Computed values

According to RPBE//r2SCAN+rVV10, the etch step (*Ge)SiI3 + H(g) → *Ge• + SiHI3(g) (H• breaking the last Si-Ge back bond, from the Si side) on H-terminated Ge(111) (one H per surface Ge atom) (in-plane cell area of 1.25 nm²) (remark: not checked against measurements) has an adsorption energy before reaction (negative if bound) of 0.08 eV, a reaction energy (from the separated reactants to the separated products) of -1.94 eV, a reaction energy (from the separated reactants to the adsorbed products, before desorption) of -1.73 eV and a desorption energy of the gaseous product of -0.21 eV. At the HSE06-D3(BJ)//r2SCAN+rVV10 level, the reaction O-Ge(OMe)3* + Sb(SiMe3)3 → O-Ge(OMe)2(Sb(SiMe3)2)* + SiMe3(OMe) (ligand swap with a co-reactant; following O-H* + Ge(OMe)4 → O-Ge(OMe)3* + MeOH; the grafted Ge is bonded to one O of the surface) on α-cristobalite SiO2(101) with 4.9 single silanols per nm² (1.63 nm² cell) (remark: not checked against measurements) shows an adsorption energy before reaction (negative if bound) of -0.91 eV, a reaction energy (from the separated reactants to the separated products) of -1.41 eV, a reaction energy (from the separated reactants to the separated products, at the best site found) of -1.57 eV, a reaction energy (from the separated reactants to the adsorbed products, before desorption) of -1.85 eV and a desorption energy of the gaseous product of 0.44 eV. At the HSE06-D3(BJ)//r2SCAN+rVV10 with a ωB97M-V cluster correction level, the reaction N-Ti(NH2)(NMe2)2* + NH3 → N-Ti(NH2)2(NMe2)* + HNMe2 (co-reactant's ligand exchange; following N-H* + Ti(NMe2)4 → N-Ti(NMe2)3* + HNMe2 and then N-Ti(NMe2)3* + NH3 → N-Ti(NH2)(NMe2)2* + HNMe2; the grafted Ti is bonded to one NH of the surface) on β-Si3N4(0001) slab with 6.0 NH2 and 6.0 NH surface sites per nm² (simulation cell of area 1.50 nm²) (remark: not checked against measurements) shows an adsorption energy before reaction (negative if bound) of -0.33 eV, a reaction energy (from the separated reactants to the separated products) of 0.26 eV, a reaction energy (from the separated reactants to the adsorbed products, before desorption) of 0.30 eV and a desorption energy of the gaseous product of -0.04 eV. According to rev-vdW-DF2//r2SCAN+rVV10, the etch step (*Si)GeHCl2 + H(g) → *Si• + GeH2Cl2(g) (H• breaking the last Ge-Si back bond, from the Ge side) on H-terminated Si(111) (one H per surface Si atom) (in-plane cell area of 1.15 nm²) (remark: not checked against measurements) has an adsorption energy before reaction (negative if bound) of -0.05 eV and a reaction energy (from the separated reactants to the separated products) of -0.69 eV.